Within r2SCAN, HfMoN4Ti2 in P2/m (remark: doubtful: the cell and its end members may not have kept one structure) is found to have an energy of mixing from Ti3MoN4 and Hf3MoN4 in the R-3m structure of 5.731 meV/atom.